## Rh5Cu in C2/m, monoclinic
HSE06 results
remark: doubtful: it includes the strain energy of another functional's geometry
formation energy: 0.1 eV per atom